Calculated properties

Within r2SCAN+rVV10, Ba2Mg(BO3)2 (R-3m) is found to have a magnetic moment per atom of 0.00 μB per atom.